crystal & space group & system & functional & remark & result \\
\hline
InAl$_2$N$_2$As & #156 & - & MS1 & - & density of states within about 0.2 eV of the Fermi energy 0.099 states/eV per atom \\
Rb2ScRuO6 & Fm-3m & on the lattice of K2ScRuO6 & LDA (VWN) & - & density of states within about 0.2 eV of the Fermi energy 0.380 states/eV per atom \\
Ir$_7$Al$_3$ & #12 & +1% biaxial strain in the (010) plane & MS-PBEl & - & density of states within about 0.2 eV of the Fermi energy 0.552 states/eV per atom \\
InSb & C2/m & - & LDA & - & density of states within about 0.2 eV of the Fermi energy 0.536 states/eV per atom; average v$_F$ 11.14 10⁵ m/s \\
SrY$_2$S$_3$ & #71 & - & HSEsol & - & density of states within about 0.2 eV of the Fermi energy 0.299 states/eV per atom \\
CsIrF$_6$ & #166 & +0.75% uniaxial strain along [0001] & r²SCAN & doubtful: the average over energy may be far from the value at the Fermi level itself, and can even change the other way & density of states within about 0.2 eV of the Fermi energy 0.982 states/eV per atom \\
Sc$_2$RuPt & #225 & - & LDA & - & density of states within about 0.2 eV of the Fermi energy 0.317 states/eV per atom; average v$_F$ 5.172 10⁵ m/s \\
V4PbC2As & P-6m2 & - & r2SCAN+rVV10 & - & density of states within about 0.2 eV of the Fermi energy 0.690 states/eV per atom \\
BaCo$_3$Cu$_2$ & #191 & - & r²SCAN & - & density of states within about 0.2 eV of the Fermi energy 0.573 states/eV per atom; spin polarization near the Fermi level -52.89 %; shear modulus (VRH average) 30.44 GPa; aggregate Young's modulus Y (VRH) 81.95 GPa; elastic modulus C$_{11}$ 127.3 GPa; elastic modulus C$_{12}$ 85.43 GPa \\
Cr2Co3Ir3 & Fmmm & +1.5% uniaxial strain along [100] & r²SCAN & doubtful & density of states within about 0.2 eV of the Fermi energy 0.746 states/eV per atom; spin polarization near the Fermi level -47.09 %; maximum site-projected spin moment 2.732 μB \\
CaCrIrGe2 & I-4m2 & - & LDA & - & density of states within about 0.2 eV of the Fermi energy 0.529 states/eV per atom; spin polarization near the Fermi level 28.13 %; shear modulus (VRH average) 53.60 GPa; aggregate Young's modulus Y (VRH) 139.8 GPa; elastic modulus C$_{11}$ 180.3 GPa; elastic modulus C$_{12}$ 79.73 GPa \\
Y$_2$Fe$_2$In & #65 & +1.6% biaxial strain in the (010) plane & r²SCAN & - & density of states within about 0.2 eV of the Fermi energy 0.791 states/eV per atom; ΔE vs. the undeformed cell 4.630 meV atom⁻¹; mean in-plane stress σ$_∥$ (positive = tensile) 2.215 GPa \\
Ni$_2$Se$_3$ & #148 & - & rMS-RPBEl & - & density of states within about 0.2 eV of the Fermi energy 0.580 states/eV per atom \\
MoCu$_5$ & #189 & on the lattice of MoNi5 & optB88-vdW & - & density of states within about 0.2 eV of the Fermi energy 0.432 states/eV per atom \\
Rb2AuNiF6 & Fm-3m & - & AM05 & - & density of states within about 0.2 eV of the Fermi energy 0.133 states/eV per atom; spin polarization near the Fermi level 90.27 %; maximum site-projected spin moment 1.052 μB \\
Co2NiGa3 & P4/mmm & -1.5% biaxial strain in the (001) plane, other dimensions held & rVV10 & - & density of states within about 0.2 eV of the Fermi energy 0.471 states/eV per atom \\